Mg3Sc(111) surface [Pm-3m], t_film = 10.3 Å by GGA-PBEsol => average nearest-neighbor distance ⟨dNN⟩ 3.072 Å, distance between the top and bottom atomic planes of the slab 7.840 Å, closest atom–atom distance 3.064 Å
PbSnS2 [Pmc21] by HSE06@PBE => calculated energy gap 1.47 eV [observed: PbSnS2 (Pnma): optical gap 1.05 eV]
Bi4TeS3Se2 [P2/m] by PBE+D3(BJ) => mixing energy relative to Bi2Te2Se and Bi2S2Se in the P2/m structure 43.11 meV per atom
Ga3Al2PAs4(11-20) surface [R3m], t_film = 8.1 Å by GGA-PBE => E_vac − E_VBM 5.20 eV
TaNbC [P3m1] by GGA-PBEsol => electronic density of states near the Fermi level (within about 0.4 eV) 0.383 states/eV per atom
GaN, neutral Ga vacancy, 36-site supercell by GGA-PBE => total magnetic moment per cell 3.001 μ_B, highest spin magnetic moment among all atomic sites 0.450 μ_B
Bi2VSbO8 [P-1] by GGA-PBE => volume 13.2 Å^3/atom
BiSbTe3 [C2/m] by PET-OMat-S+D3(BJ) (machine-learned potential) => formation energy -0.18 eV atom⁻¹
PbGeSi14 [P-42m] by RPBE => calculated ε(lowest unoccupied) − ε(highest occupied) 0.052 eV
ordered In0.2Ga0.8P(010) surface [Cm], t_film = 5.8 Å by DFT-LDA => EA 5.14 eV
CdZnSeTe [R3m], neutral Zn on the Te site, 28-site supercell by GGA-PBE => mean outward NN displacement Δr around the defect -0.022 Å, maximum host-atom displacement 0.189 Å
SnSiGe2O8 [P2/m] by GGA-PBE => volumetric mass density 5.827 g/cm^3, average nearest-neighbor distance ⟨dNN⟩ 1.884 Å, lattice parameter a 4.475 Å, b lattice parameter 2.943 Å, unit-cell edge length c 9.088 Å, β (conventional cell) 90.24 degrees
Ge2InSbTe5 [P3m1], neutral Ge vacancy (site 2 of 2), 36-atom cell by r2SCAN+rVV10 (remark: doubtful: the average over energy may be far from the value at the Fermi level itself, and can even change the other way) => electronic density of states near the Fermi level (within about 0.4 eV) 0.289 states/eV per atom
ordered In0.25Ga0.75P [Cm] by PBE0@PBE => calculated energy gap 2.71 eV
In4Se3S [P3m1], Pb substituting for In (site 4 of 4), under +1% of biaxial strain in the (0001) plane, 6.25% Pb by DFT-LDA (remark: doubtful: the moment doesn't fit the electron count, so bands are partly filled on this k-mesh) => calculated ε(lowest unoccupied) − ε(highest occupied) 0.000 eV
SnTiO4(110) surface [I41md], t_film = 9.5 Å by HSE => E_vac − E_VBM 8.93 eV